Simulation summary

matlockite-type barium fluoroiodide (space group P4/nmm) / r²SCAN+rVV10 / distance to the convex hull 0.0 meV atom⁻¹ / cohesive energy (E_coh) 4.76 eV atom⁻¹ / density 5.50 g/cm^3 / ΔE_f with SOC -3.229 eV atom⁻¹ [observed: BaIF (P4/nmm): density 5.45 g/cm³ (Eu-doped)]
Ba7Rh(BO3)6 (space group R-3) / r²SCAN / 1D u_rms(Ba) at 0 K 0.039 Å / 1D u_rms(Rh) at 0 K 0.032 Å / 1D u_rms(B) at 0 K 0.055 Å / 1D u_rms(O) at 0 K 0.062 Å
B2 ScRu (space group Pm-3m) / r²SCAN / vibrational Helmholtz energy A_vib at 50 K 32 meV atom⁻¹ / vibrational Helmholtz energy A_vib at 100 K 29 meV atom⁻¹ / vibrational Helmholtz energy A_vib at 200 K 12 meV atom⁻¹ / vibrational Helmholtz energy A_vib at 298 K -15 meV atom⁻¹ / vibrational Helmholtz energy A_vib at 600 K -143 meV atom⁻¹ / vibrational Helmholtz energy A_vib at 1000 K -372 meV atom⁻¹
calcium dialuminate (space group Pmn2_1) / r²SCAN (remark: signs depend on the cell's orientation) / bare electronic contribution to r33 0.69 pm/V / bare electronic contribution to r51 -0.04 pm/V / bare electronic contribution to r23 -0.11 pm/V / bare electronic contribution to r13 -0.04 pm/V / bare electronic contribution to r42 -0.11 pm/V